Simulation summary

HSE12 gives ordered Zr2Ge0.5Si0.5 (I422) a density of states within about 0.2 eV of the Fermi level of 0.361 states/eV per atom.